Task: estimate the r2SCAN+rVV10 result for orthorhombic LiYUSe4 (Imma).
Answer: formation enthalpy -1.7 eV/atom

Task: estimate the r2SCAN+rVV10 result for RbCaYCl6 (P-31c).
Answer: formation enthalpy -2.7 eV/atom

Task: estimate the r²SCAN result for monoclinic K2Li2ZrSe4 (C2/m).
Answer: formation enthalpy -1.5 eV/atom

Task: estimate the r²SCAN result for tetragonal Mn2NiAl (I-4m2).
Answer: formation enthalpy -0.3 eV/atom

Task: estimate the r²SCAN result for Ba6Au5Ge (Cmmm).
Answer: formation enthalpy -0.7 eV/atom

Task: estimate the r2SCAN+rVV10 result for cubic Cs2AgYI6 (Fm-3m).
Answer: formation enthalpy -1.4 eV/atom

Q: What does r²SCAN give for CaAl2SiO6 (P2/c)?
A: The formation enthalpy is -3.3 eV/atom.
Experimentally, CaAl2SiO6 (phase not stated) has a formation enthalpy of -3292 kJ/mol (298 K).

Task: estimate the r²SCAN result for CaAu2GaAl (I-4m2).
Answer: formation enthalpy -0.6 eV/atom

Q: What does r²SCAN give for monoclinic RbK5H6 (C2/m)?
A: The formation enthalpy is -0.3 eV/atom.

Task: estimate the r²SCAN result for rhombohedral SrCa2MgAu4 (R-3m).
Answer: formation enthalpy -0.7 eV/atom

Q: What does r²SCAN give for trigonal Y2HfAs3 (P-3m1)?
A: The formation enthalpy is -1.6 eV/atom.

Q: What does r²SCAN give for monoclinic Pt4GaBi5 (C2/m)?
A: The formation enthalpy is -0.2 eV/atom.

Q: What does r²SCAN give for hexagonal ZrSbH (P-6m2)?
A: The formation enthalpy is -0.7 eV/atom.

Task: estimate the r2SCAN+rVV10 result for rhombohedral CaZnAsBr (R-3m).
Answer: formation enthalpy -1.4 eV/atom

Task: estimate the r²SCAN result for orthorhombic Ca3Ir3Zn (Cmcm).
Answer: formation enthalpy -0.5 eV/atom

Task: estimate the r2SCAN+rVV10 result for orthorhombic Rb3P11 (Pbcn).
Answer: formation enthalpy -0.4 eV/atom